Simulation summary

## CaMg2Au2 [P4/mmm, no. 123], neutral Au antisite on the Ca site (Au_Ca), 30 atoms per supercell
r²SCAN results
remark: doubtful: the cell's symmetry or starting geometry may have kept it from a lower structure
N(E) within ~0.4 eV of E_F: 0.402 states/eV per atom

## YbCoIn5 [P4/mmm]
r²SCAN results
remark: doubtful: the average over energy may be far from the value at the Fermi level itself, and can even change the other way
N(E) within ~0.4 eV of E_F: 1.403 states/eV per atom

## Ti3Sn [Pm-3m, no. 221], Ga at the Ti position (Ga_Ti), sublattice concentration 1/24
optB88-vdW results
N(E) within ~0.4 eV of E_F: 1.407 states/eV per atom

## Ba2Ga3Al4Ge [P-4m2], neutral Ga interstitial, 40-atom cell
HSE06 results
N(E) within ~0.4 eV of E_F: 0.240 states/eV per atom

## BaNb4O6 [P4/mmm], Ca substituting for Ba, 1 in 4
r²SCAN+SOC results
N(E) within ~0.4 eV of E_F: 0.232 states/eV per atom

## SnHf2MoS8 [C2/m]
SG4 results
N(E) within ~0.4 eV of E_F: 0.392 states/eV per atom

## CuAu-type NiPt, Ru at the Pt position (Ru_Pt), sublattice concentration 1/16
r²SCAN results
N(E) within ~0.4 eV of E_F: 0.978 states/eV per atom
spin polarisation in the vicinity of the Fermi level: -54.38 %
total spin magnetic moment of the cell: 22.49 μ_B
highest spin moment of any atom: 1.820 μ_B

## BaNi4O8 [R-3m]
PBEsol results
N(E) within ~0.4 eV of E_F: 0.661 states/eV per atom
spin polarisation in the vicinity of the Fermi level: 54.48 %
highest spin moment of any atom: 0.707 μ_B

## Ca2Ag8BiSb [P-4m2, no. 115]
r²SCAN results
N(E) within ~0.4 eV of E_F: 0.339 states/eV per atom
excess enthalpy over a mechanical mixture of F-43m CaAg4Bi and F-43m CaAg4Sb: -1.182 meV per atom

## LaPt2Zn4 [P42/mnm], neutral Pt-on-Zn antisite, 28-atom cell
HSE06 results
N(E) within ~0.4 eV of E_F: 0.323 states/eV per atom

## Ti6TaAlC4 [P-6m2]
HSE12s results
N(E) within ~0.4 eV of E_F: 0.383 states/eV per atom

## ordered Ta0.75Nb0.25Ru [P4/mmm, no. 123], Ni at the Ru position (Ni_Ru) (site 1 of 4), x_Ni = 12.5%
WC results
N(E) within ~0.4 eV of E_F: 0.872 states/eV per atom

## Sc6Sb2P [P-62m], In substituting for Sb, 25% In
OFR2 results
N(E) within ~0.4 eV of E_F: 1.143 states/eV per atom

## Sr2CaPt7Si2 [C2/m, no. 12], neutral vacancy on the Pt sublattice (V_Pt) (site 2 of 3), 36 atoms per supercell
r²SCAN results
N(E) within ~0.4 eV of E_F: 0.350 states/eV per atom

## Ru2CuAl3 [P4/nmm, no. 129], neutral vacancy on the Al sublattice (V_Al) (8-fold site), 24 atoms per supercell
r²SCAN+SOC results
N(E) within ~0.4 eV of E_F: 0.362 states/eV per atom

## La2Pd6SnGe [C2/m, no. 12]
r²SCAN results
N(E) within ~0.4 eV of E_F: 0.478 states/eV per atom
G_H: 29.43 GPa
Young's modulus (Voigt–Reuss–Hill average): 79.76 GPa
ω_max(Γ) of the simulation cell: 280.4 1/cm
excess enthalpy over a mechanical mixture of Imma LaPd3Ge and Imma LaPd3Sn: -1.814 meV per atom
Poisson's ratio from the Hill-averaged bulk and shear moduli: 0.355

## Sc4GaTe2Se [P2/m, no. 10], neutral vacancy on the Te sublattice (V_Te) (site 1 of 2), 32 atoms per supercell
r²SCAN results
N(E) within ~0.4 eV of E_F: 0.434 states/eV per atom

## B11 TiAu [P4/nmm, no. 129], Na at the Ti position (Na_Ti), sublattice concentration 1/16
r²SCAN results
N(E) within ~0.4 eV of E_F: 0.665 states/eV per atom

## Sr2Pt3Sn [R-3m, no. 166], Ba at the Sr position (Ba_Sr), sublattice concentration 1/8
LDA results
N(E) within ~0.4 eV of E_F: 0.456 states/eV per atom

## ordered PtSe1.6Te0.4 [P-3m1, no. 164], neutral Se antisite on the Pt site (Se_Pt) (site 2 of 3), 45 atoms per supercell
vdW-DF3-opt2 results
N(E) within ~0.4 eV of E_F: 0.317 states/eV per atom

## Mg5La6Ag [Cmmm, no. 65], neutral vacancy on the La sublattice (V_La) (14-fold site), 36 atoms per supercell
PBEsol results
N(E) within ~0.4 eV of E_F: 1.064 states/eV per atom

## NiCu3Al2 [P3m1, no. 156]
PBEsol results
N(E) within ~0.4 eV of E_F: 0.528 states/eV per atom

## Ba3Al5 [P6_3/mmc, no. 194], Ge at the Al position (Ge_Al) (3-fold site), sublattice concentration 1/20
MS-B86bl results
N(E) within ~0.4 eV of E_F: 0.408 states/eV per atom

## Ti8Ta4CoNi3 [I4/mmm, no. 139]
PBEsol results
N(E) within ~0.4 eV of E_F: 1.027 states/eV per atom
excess enthalpy over a mechanical mixture of P4/mmm Ti2TaNi and P4/mmm Ti2TaCo: -0.820 meV per atom

## WS3 [P6/mmm, no. 191]
r²SCAN results
N(E) within ~0.4 eV of E_F: 0.463 states/eV per atom

## TaNb3W2C3 [P3m1, no. 156], neutral Nb antisite on the Ta site (Nb_Ta), 36 atoms per supercell
PBEsol results
N(E) within ~0.4 eV of E_F: 0.392 states/eV per atom

## Sc5Si2Sb [Fmmm], Lu substituting for Sc (4-fold site), 1 in 20
optB88-vdW results
N(E) within ~0.4 eV of E_F: 1.189 states/eV per atom

## TaCuGa2 [P4/mmm, no. 123]
vdW-DF3-opt2 results
N(E) within ~0.4 eV of E_F: 0.242 states/eV per atom

## FePd2Pt2 [Cm, no. 8]
HSE12 results
N(E) within ~0.4 eV of E_F: 0.418 states/eV per atom
spin polarisation in the vicinity of the Fermi level: -47.33 %
highest spin moment of any atom: 3.776 μ_B

## TiIr2Al8 [Immm, no. 71]
r²SCAN results
remark: doubtful: the average over energy may be far from the value at the Fermi level itself, and can even change the other way
N(E) within ~0.4 eV of E_F: 0.319 states/eV per atom

## W2Ru4IrPt [Amm2, no. 38]
r²SCAN results
N(E) within ~0.4 eV of E_F: 0.520 states/eV per atom
G_H: 202.4 GPa
Young's modulus (Voigt–Reuss–Hill average): 507.2 GPa
excess enthalpy over a mechanical mixture of Cmcm WRu2Ir and Cmcm WRu2Pt: -4.183 meV per atom
Poisson's ratio from the Hill-averaged bulk and shear moduli: 0.253
longitudinal sound velocity v_l (polycrystalline): 6.017 km/s

## blue gold (AuIn2), Cr at the Au position (Cr_Au), sublattice concentration 1/8
HSE06 results
N(E) within ~0.4 eV of E_F: 0.295 states/eV per atom
spin polarisation in the vicinity of the Fermi level: -4.54 %
total spin magnetic moment of the cell: 4.505 μ_B
highest spin moment of any atom: 4.144 μ_B